Calculated properties

compound, symmetry, system, method, remark, result
W3Ta5, "Im-3m, cubic", -, LDA, -, density of states within about 0.4 eV of the Fermi level 0.906 states/eV per atom
ordered Ge2.5Si0.5N4, "Pm, monoclinic", "substitutional indium on the germanium site (site 3 of 5), 10% In substitution", BLYP+D3, "doubtful: the moment doesn't fit the electron count, so bands are partly filled on this k-mesh", computed widest gap near the Fermi level 1.980 eV; computed gap between filled and empty levels 0.000 eV
In3AsSbP, "Cmc2_1, orthorhombic", -, revPBE, doubtful: it includes the strain energy of another functional's geometry, formation energy 0.01 eV/atom
CoRu, R-3m, "(11-20) surface, 6.4 Å film", r2SCAN, doubtful: it includes the strain energy of another functional's geometry, surface energy 2.52 J/m2
Zn3Mg4O7, "C2/m, monoclinic", -, r2SCAN, -, mean distance from Zn to its 6 nearest neighbours 2.130 Å
Ti2NBr (11-20) surface, "P-6m2, hexagonal", 9.3 Å thick layer, RPBE, doubtful: it includes the strain energy of another functional's geometry, surface energy 0.11 J/m2
B20 nickel monosilicide (001) surface, "P2_13, cubic", 6.8 Å thick layer, PET-OMat-S (machine-learned potential), -, surface energy 0.89 J/m2
hexagonal zinc telluride, "P6_3mc, hexagonal", "substitutional bismuth on the tellurium site, 1-in-18 replacement", PBEsol, -, substitution energy 1.87 eV
SnSi2Ge3, "P3m1, trigonal", "substitutional antimony on the germanium site (next to 3 Si and 1 Sn), 8.33% Sb substitution", PBEsol, -, density of states within about 0.4 eV of the Fermi level 0.161 states/eV per atom
Pb4SSe3, P4/mmm, "(110) surface, 6.0 Å film", PBEsol, -, electron affinity 3.15 eV
CdPbTe2, -, "neutral tellurium on the cadmium site in a sheet, cell size N_atoms = 36", PBE+D3(BJ), "doubtful: the moment doesn't fit the electron count, so bands are partly filled on this k-mesh", net spin moment of the cell 0.869 μB; largest spin moment on one atom 0.170 μB
ordered Sn0.2Ge0.8Te (010) surface, "Cm, monoclinic", 8.4 Å thick layer, HSEsol, -, computed band gap 0.87 eV
Zn2NCl, "R3m, rhombohedral", "two-dimensional crystal, N = 2 layers", optB88-vdW, doubtful, work function 3.97 eV
SnPb2Se2Te (110) surface, "I4/mmm, tetragonal", 12.2 Å thick layer, PBE, doubtful: it includes the strain energy of another functional's geometry, surface energy 0.15 J/m2
RuNiSi2, P4/mmm, -, PET-OMat-S (machine-learned potential), -, shear modulus (Hill average) 65.85 GPa; Young's modulus (Hill average) 178.7 GPa; elastic constant C11 298.6 GPa; elastic constant C12 141.9 GPa; elastic constant C13 173.9 GPa; elastic constant C33 302.3 GPa
Cd6S4TeSe, "Cm, monoclinic", -, optB88-vdW, -, formation energy -0.61 eV/atom